Compound & Space group & experiment & Method & Computed band gap [eV] \\
\hline
NaGa(SO$_{4}$)$_{2}$ & C2/m, #12 & - & r²SCAN & 5.31 \\
Ca$_{2}$LaCu$_{2}$GaO$_{7}$ & Ima2, #46 & - & HSE & 2.72 \\
Cr2FeAl & F-43m & - & HSE & 0.00 \\
ruthenium diselenide (RuSe$_{2}$) & C2/m, #12 & RuSe2 (Pa-3): band gap = 0.9 eV & HSE & 0.66 \\
LiAmCl$_{4}$ & I4$_{1}$/a, #88 & - & HSE & 2.94 \\
MnGa$_{5}$ & I4/mcm, #140 & - & r²SCAN & 0.00 \\
CePuMn$_{2}$As$_{2}$O$_{2}$ & P4mm, #99 & - & HSE & 1.40 \\
KPu$_{2}$F$_{6}$ & I4/mmm, #139 & - & r²SCAN & 0.00 \\